[HSE06 on r²SCAN geometries] a-InGaZnO4 at a low density of 5.53 g/cm³, O atom (bonded to 2 In and 1 Zn; 3.20 Å from the defect) at an O vacancy (charge 0; the missing O was bonded to 4 In; nearest metals In at 2.0 Å, In at 2.1 Å, In at 2.5 Å, In at 2.5 Å and Ga at 3.5 Å) (remark: such values missed their lab check; a learned potential made the glass): quadrupole coupling C_Q of ¹⁷O = 5.21 MHz